Computed values

We ran r2SCAN meta-GGA on a neutral Ge interstitial in MgVGe [P4/nmm] (24-atom cell) and found that its maximum host-atom displacement is 1.794 Å. We ran r2SCAN+D3(BJ) on a neutral interstitial O atom in Ta3S2 [I4/mmm] (supercell of 25 atoms) and found that its maximum host-atom displacement is 0.394 Å.